First-principles data

tetragonal YCuTl5 [P4/mmm, no. 123] | HSE06 hybrid DFT | density of states within about 0.2 eV of the Fermi level 0.410 states/eV per atom | shear modulus (Hill average) 11.81 GPa | Young's modulus (Hill average) 32.74 GPa | elastic constant C11 63.70 GPa | elastic constant C12 32.10 GPa | elastic constant C13 42.42 GPa
hexagonal Zr6NiGa2 [P-62m, no. 189], at 6 GPa | GGA-PBEsol | density of states within about 0.2 eV of the Fermi level 1.038 states/eV per atom
LaTiGaGe2 [I-4m2] | GGA-PBEsol (remark: doubtful: the average over energy may be far from the value at the Fermi level itself, and can even change the other way) | density of states within about 0.2 eV of the Fermi level 0.718 states/eV per atom
trigonal GeSiCSn [P3m1, no. 156] | r2SCAN meta-GGA | density of states within about 0.2 eV of the Fermi level 0.039 states/eV per atom